Q: What does HSE06 on r2SCAN geometries give for an O atom (bonded to 3 In at 2.08 to 2.22 Å) in amorphous InGaZnO_x (In/Ga/Zn molar ratio 2/1/3) (quenched, defect-free, sample ID 5) (remark: such values missed their lab check; a learned potential made the glass)?
A: The ¹⁷O QCC (C_Q) is 3.83 MHz.

Q: What does r2SCAN give for an O atom (bonded to 1 In and 3 Zn; 2.58 Å from the defect) at an O vacancy (charge +2; the missing O was bonded to 2 In and 2 Zn; nearest metals In at 2.4 Å, In at 2.7 Å, Zn at 2.7 Å, Zn at 2.7 Å and Zn at 2.7 Å) in amorphous indium zinc oxide with an atomic In:Zn ratio of 1:1 (remark: such values missed their lab check; a learned potential made the glass)?
A: The ¹⁷O QCC (C_Q) is 1.69 MHz and the ηQ is 0.61.

Task: estimate the r2SCAN result for an O atom (bonded to 4 In; 3.53 Å from the defect) at an O vacancy holding two H (charge +2; as one H on metal and a hydroxyl; the missing O was bonded to 3 In and 1 Ga; nearest metals Ga at 2.0 Å, In at 2.1 Å, In at 2.2 Å, In at 2.4 Å and In at 3.6 Å) in amorphous In-Ga oxide (In:Ga = 3:1) (remark: such values missed their lab check; a learned potential made the glass).
Answer: ¹⁷O QCC (C_Q) -1.68 MHz and ηQ 0.28

Task: estimate the HSE06 on r2SCAN geometries result for an O atom (bonded to 2 In and 2 Ga; 3.40 Å from the defect) at interstitial H (charge +1; as a hydroxyl; nearest metals Ga at 2.3 Å, Ga at 2.5 Å, Ga at 2.6 Å, In at 2.8 Å and In at 2.9 Å) in amorphous indium gallium oxide with an atomic In:Ga ratio of 1:2 (remark: such values missed their lab check; a learned potential made the glass).
Answer: ¹⁷O QCC (C_Q) 1.71 MHz